First-principles data

Within DFT (r2SCAN), a Mg5Rh6Sn(010) slab (Cmmm, orthorhombic) (6.6 Å film) is found to have an avg. NN distance rNN of 2.646 Å, a distance between the top and bottom atomic planes of the slab of 4.643 Å and a shortest interatomic distance of 2.595 Å. The (110) surface of RbHgF2Br (P21/m) (3.9 Å film) was studied in DFT (r2SCAN), where its avg. NN distance rNN equals 2.312 Å, its distance between the top and bottom atomic planes of the slab equals 2.149 Å and its shortest interatomic distance equals 2.102 Å. Within r2SCAN+D3(BJ), a sheet of Hf2Zr2S7Se (Cm) (2 layers) is found to have an avg. NN distance rNN of 2.550 Å, a geometric thickness (center to center of the outermost atoms) of 9.019 Å and an avg. interlayer spacing of 5.936 Å. a V4C3(10-11) slab (R-3m, rhombohedral) (10.0 Å film) was studied in DFT (r2SCAN), where its avg. NN distance rNN equals 1.965 Å, its distance between the top and bottom atomic planes of the slab equals 9.538 Å and its shortest interatomic distance equals 1.875 Å.